| compound | system | method | remark | transition level above valence band of bixbyite In2O3 (+4/+3) [eV] |
|---|---|---|---|---|
| C on O's site near the interface of amorphous Al2O3 on bixbyite In2O3(001) | 2.5 Å into the bixbyite In2O3 from interface 1 | r2SCAN | one site in one model; one charge is only metastable; includes a wider rearrangement of the stack; the same calculation in HSE06 missed its lab check | 2.63 |